bare Cu(111) surface, surface Cu atom (bonded to 9 Cu, and to Cl and Al of the adsorbate; 0.1 Å above the adsorbate-free surface's top heavy atom; one of 2 alike) beside intact adsorbed AlMeCl2, adsorbate coverage of 1.14 per nm² by r2SCAN on r2SCAN+rVV10 geometries => ground-state Bader charge of Cu 0.06 e, final-state Bader charge of Cu, including the core-hole charge 0.58 e
F-covered monoclinic ZrO2(-111), 18.0 F atoms/nm², top Zr atom (originally bonded to 6 F; already out on the surface, 6.4 Å from its lattice site) carrying 4 Br (the surface has 4 F fewer), after surface restructuring, in a cell of 1.33 nm² by r2SCAN+rVV10 (remark: a state may be metastable; the surface has many rebuilt forms, and lower ones may exist; the surface is metastable, as it has a lower form) => Zr Bader charge 2.37 e, total Bader charge of the ligands -2.21 e, outward relaxation of the Zr atom 0.16 angstrom, smallest bond length linking the zirconium atom to the surface 2.21 angstrom, CN of Zr to the surface (remaining bonds, excluding ligands) 2
ordered Mg0.5Zn0.5Se (P-4m2), P interstitial, alloy with ordered site occupancies by r2SCAN+rVV10 (remark: the spin is unsure; a lower state may be missing) => no. of unpaired electrons for defect charge +1 0.0, no. of unpaired electrons for defect charge 0 1, no. of unpaired electrons for defect charge -1 0.0, local magnetic moment on the P atom in charge state 0, within its PAW sphere 0.26 μB
O-vacancy defect in an a-Sn-Zn-O film composition of Sn:Zn = 2:1 (atomic), site-averaged by HSE06 + transition-state theory with r2SCAN prefactors (remark: a learned potential made the glass; not checked against measurements) => log10(rate/s⁻¹) at T = 100 °C, vacancy migration by the lowest-barrier single hop, charge +2 4.1, log10(rate/s⁻¹) at T = 250 °C, vacancy migration by the lowest-barrier single hop, charge +2 6.7, log10(rate/s⁻¹) at T = 400 °C, vacancy migration by the lowest-barrier single hop, charge +2 8.2
gaseous Mo(NH2NH)Cp2Cl by ωB97X-D3(BJ) => total dipole moment 4.23 D
bare rutile SnO2(110), Cl atom (bonded to Sn of the surface) of reacted SiMe3Cl (split into C3H9Si (on O) and Cl (on Sn)), coverage 0.78 per nm² by PBEsol ΔSCF on r2SCAN+rVV10 geometries (remark: its lab check passed, but had no case like this; other products may be lower) => BE(Cl 2p3/2) relative to E_vac of the surface prior to adsorption (single-line experimental calibration) 204.17 eV
Au transport along the Σ11 (113)/[1-10] symmetric tilt grain boundary in face-centred cubic Ir by DFT (PBEsol) (remark: the same calculation in r2SCAN missed its lab check) => segregation energy relative to the most stable site in bulk Ir (negative = favourable) -0.43 eV
adlayer of RuCp on Al/Ru-terminated RuAl(110), surface cell area 1.01 nm² by rev-vdW-DF2 => Φ at 1.0 adsorbates per nm² 4.21 eV, average Bader charge per adsorbate at a coverage of 1.0 nm⁻² -0.37 e, Φ at 2.0 adsorbates per nm² 3.99 eV, average Bader charge per adsorbate at a coverage of 2.0 nm⁻² -0.43 e, Φ at 3.0 adsorbates per nm² 3.91 eV, average Bader charge per adsorbate at a coverage of 3.0 nm⁻² -0.46 e
ZrN (Fm-3m), Cr on Zr's site by PBEsol on r2SCAN geometries (remark: not checked against measurements) => defect formation energy of dissolved Cr, chemical potentials fixed by bulk Cr and bulk Zr 3.63 eV
In dangling bond (backed by two As and two O) near the Al2O3/In-terminated InAs(001) interface, 1.0 Å into the InAs from interface 1, the upper cation-terminated (001) face of InAs against Al2O3, total charge +1, reaction: In-H + H on an anion → bare In + H2 by HISS (remark: one path at one site in one model; may include a change elsewhere in the stack; the reactants have a lower arrangement; not checked against measurements) => energy barrier from the initial state to the transition state 0.02 eV, reaction energy (negative = exothermic) -0.82 eV
amorphous HfO2 bearing 6.7 OH groups per square nanometer, surface O atom (bonded to 2 H and Hf; donating an H bond to O; 1.1 Å below the adsorbate-free surface's top heavy atom) beside reacted SiH3Cl (split into SiH3 (on O) and Cl (on Hf)), adsorbate coverage of 0.84 per nm² by r2SCAN+rVV10 (remark: one small patch, and a learned potential made the glass; other products may be lower) => minimum O–H bond length 0.96 angstrom, d_max(O–H) 1.08 angstrom, O-Hf bond distance 2.16 angstrom, H-bond distance between its own H and the accepting O atom 1.35 angstrom
α-quartz O2Si (P3221), F interstitial, total magnetic moment 0 μB for q = +1 and 1 μB for q = 0, metastable configuration at q = +1 by HISS (remark: the same atoms are lower as another defect; from an extrapolated curve; such values missed their lab check) => structural relaxation energy of the q = +1 state from the atomic positions of the q = 0 state 4.22 eV